DFT results

* WSeO<sub>6</sub> [P312]: r²SCAN mass per unit volume 7.326 g/cm3, ⟨d<sub>NN</sub>⟩ 1.806 Å, mean interatomic distance between selenium and its 6 nearest neighbouring atoms 1.790 Å, mean interatomic distance between tungsten and its 6 nearest neighbouring atoms 1.920 Å
* Ba<sub>2</sub>Pb<sub>2</sub>Hf<sub>3</sub>ZrO<sub>12</sub> [P-4m2]: MS1 electron effective mass 0.37 m₀
* chalcopyrite CdGeP<sub>2</sub>, Bi<sub>Ge</sub> defect, 1 in 10: r²SCAN total spin magnetic moment of the cell 1 μ_B, max. atomic spin moment m<sub>s</sub> 0.130 μ_B
* Sc<sub>2</sub>FeAg [P4/mmm], (110) slab, 6.6 Å film: rMS-RPBEl (remark: doubtful: it includes the strain energy of another functional's geometry) surface energy σ 1.6 J/m2
* Sr<sub>2</sub>P [Fd-3m]: r²SCAN electronic density of states near the Fermi level (within about 0.4 eV) 0.431 states/eV per atom
* Ti3AlC2 [P63/mmc], Au substituting for Al, 25% Au: optB88-vdW electronic density of states near the Fermi level (within about 0.4 eV) 0.391 states/eV per atom
* Ca<sub>2</sub>IrRhGe<sub>4</sub> [Amm2], Al<sub>Ge</sub> defect (next to 1 Ge, 2 Ir and 1 Rh), 1 in 16: r²SCAN+SOC energy of substitution -0.5 eV
* ordered In<sub>0.625</sub>Ga<sub>0.375</sub>As [Pm], neutral Vac<sub>As</sub> defect (site 5 of 8), 32-atom cell: r²SCAN50 calculated widest gap in the density of states around E<sub>F</sub> 0.210 eV, calculated electronic gap between occupied and empty levels 0.000 eV